Compound  Space group  System  Functional  Remark  Result
product complex (PC) for Ir(OH)2F4 + H2O → Ir(OH)3F3 + HF (protolysis, gas phase)  -  quartet  PW6B95-D3(BJ)//ωB97X-D3(BJ)  not checked against measurements; strong spin-orbit coupling is left out  enthalpy relative to the separated reactants at 298 K -59.6 kJ/mol
wurtzite BeO  P63mc  B on Be's site next to B on Be's site, charge 0, C1 symmetry  PBEsol at r2SCAN's lattice  -  minimum B-O bond distance at the defect site 1.413 angstrom; mean bond length d_B–O over 2 bonds of the defect B whose shortest bond to O is the longer of the two 1.512 angstrom
Si3N4  -  Si primary knock-on atom (PKA), β-Si3N4 structure, bonded to 4 N, 182-atom cell at 0 K, kicked along [-0.54 0.06 0.49 -1], 34° from pointing at a bonded neighbour, on a line that passes 0.3 Å from the Si atom 3.0 Å ahead  r2SCAN molecular dynamics  not checked against measurements  stored energy of the relaxed damage for a recoil energy of 97.2 eV 20.05 eV; stored energy of the relaxed damage for a recoil energy of 106 eV 10.43 eV
4H-SiC  -  Si_C-C_i associate, 4H polytype, charge +1, spin 1/2, on the quasi-cubic site of C, about Cs symmetry, nucleus: Si with 4 C at 1.85 to 1.88 Å, 2.76 Å from the atom with the most spin, mean of 2 alike  r2SCAN on HSE06 geometries  this charge is never the stable one  N↑ − N↓ in the atom's Voronoi cell 0.040 electrons
amorphous indium-zinc oxide (2:1 In:Zn)  -  In atom (bonded to 6 O; 3.32 Å from the defect) at interstitial H (charge -1; as H on metal; nearest metals Zn at 1.6 Å, Zn at 1.8 Å, Zn at 2.9 Å, In at 2.9 Å and In at 3.1 Å)  r2SCAN  such values missed their lab check, which had only other elements; a learned potential made the glass; usually not the lowest form at this charge  indium-115 quadrupolar coupling C_Q -187 MHz; quadrupolar asymmetry parameter ηQ 0.85
monoclinic HfO2  -  C_O-Sn_Hf associate, on the O site with 3 Hf neighbours at a mean 2.08 Å, net spin 0 μB at charge +2 and 1 μB at charge +1, in a metastable form at charge +2  DD-r2SCAN  a lower electronic state was found; one charge is never the lowest (negative U)  (+2/+1) double donor level above the valence band 2.62 eV; (+2/+1) double donor level below the conduction band 3.96 eV
amorphous Ga-Zn oxide (Ga:Zn = 2:1)  -  O atom (neighbours Ga at 1.83 Å (which has 4 O), Ga at 1.83 Å (3 O), Zn at 1.99 Å (4 O); 3.3 Å from the defect) at an O vacancy (charge +1; the missing O was bonded to 2 Ga and 1 Zn; nearest metals Ga at 1.8 Å, Zn at 1.9 Å, Ga at 2.2 Å, Ga at 2.7 Å and Zn at 3.3 Å)  HSE06 on r2SCAN geometries  not checked against measurements; a learned potential made the glass; this form is never the stable one in HSE06  ¹⁷O a_iso -52.3 MHz; ¹⁷O hyperfine principal value (smallest in magnitude) -40.6 MHz; principal value of A(¹⁷O) with the second-largest magnitude -40.9 MHz; principal value of A(¹⁷O) with the largest magnitude -75.5 MHz
alpha-quartz SiO2  P3221  S_O-Va_O associate, charge -1, spin 1/2, about C1 symmetry, nucleus: Si with 3 O at 1.62 to 1.63 Å and 1 S at 2.07 Å, 3.59 Å from the atom with the most spin  DD-PBE0 on HSE06 geometries  a lower, rearranged state exists; the isotropic part lacks core polarization  ²⁹Si Fermi contact term -19.1 MHz; axial component b of the ²⁹Si hyperfine tensor (A∥ = a + 2b) -1.24 MHz
substitutional Cl on the O site in amorphous Ga-Zn-O (Ga:Zn = 1:2)  -  mean over sites  r2SCAN + transition-state theory  a learned potential made the glass; not checked against measurements; a lower hop is often missed; one hop doesn't show how mobile it is  log10 of the Cl hopping rate in s⁻¹ over the lowest barrier, charge state +1, at 100 °C -10.3; log10 of the Cl hopping rate in s⁻¹ over the lowest barrier, charge state +1, at 250 °C -3.5; log10 of the Cl hopping rate in s⁻¹ over the lowest barrier, charge state +1, at 400 °C 0.3
zircon-type HfSiO4  -  N_O-Ti_Hf associate, charge +1, atom: O with 1 N at 1.51 Å, 1 Si at 1.73 Å and 1 Ti at 2.05 Å, 1.5 Å from the defect  HSE06 ΔSCF on r2SCAN geometries  such values missed their lab check  change in oxygen 1s binding energy from its perfect-crystal value 2.62 eV
the gas-phase dissociative ionization e⁻ + Ti(vinyl)(NMe2)3 → Ti(NMe2)3 + C2H3⁺ + 2 e⁻  -  -  r2SCAN-D4//ωB97X-D3(BJ)  not checked against measurements  thermochemical onset at 0 K 11.86 eV
cubic Y2O3  -  Va_Y defect, on the Y site with 6 O neighbours at a mean 2.28 Å, net spin 1 μB at charge 0 and 0 μB at charge -1  HISS  one charge is never the lowest (negative U); the host also self-traps holes; such values missed their lab check  vertical transition energy for radiative hole capture, initial charge state -1 0.87 eV; optical ionization energy (vertical) for hole detrapping from charge 0 4.26 eV
near-interface Ge DB (three O back bonds) in nitrided GeO2 on Ge(001)  -  5.1 Å into the amorphous GeO2 from interface 1, total charge 0, reaction: Ge• + HF → Ge-F + H  RPBE  one path at one site in one model; the released atom ends up bonded, not free; not checked against measurements  forward reaction barrier 1.69 eV; reverse activation energy 1.57 eV; reaction energy (negative = exothermic) 0.12 eV
the reaction cyclo[CH(SiCl3)CHCHCHCH]* → (Cp)* + SiCl3* on Si-terminated HfSi(210) (axes b < c < a)  -  -  RPBE//rev-vdW-DF2  the reactant is unbound in this method, so this means little  transition-state energy relative to the adsorbed reactant 0.63 eV
bare TiN(100)  -  one impact of a neutral 35 eV Ar atom, incident along the normal, aimed at a point 0.1 Å from the highest atom, which is N, on a line that passes 0.10 Å from N at the top and 0.10 Å from Ti 2.2 Å below the top, slab at 0 K, depths below the host's highest atom, negative above it  r2SCAN molecular dynamics  one trajectory, not a mean  slab KE at t = 37.2 fs 15.72 eV; slab KE at t = 63.5 fs 10.25 eV; slab KE at t = 100.1 fs 15.52 eV; slab KE at t = 113.6 fs 14.35 eV; slab KE at t = 124.9 fs 14.23 eV; slab KE at t = 146.8 fs 12.03 eV
wurtzite GaN  P63mc  In on Ga's site next to Zn on Ga's site, charge 0, spin 1/2, about Cs symmetry, nucleus: In with 4 N at 2.10 to 2.12 Å, part of the defect, 5.0 Å from the atom with the most spin  DD-PBE0 on HSE06 geometries  -  e²Qq/h of ¹¹⁵In 50.2 MHz; N↑ − N↓ in the atom's Voronoi cell 0.003 electrons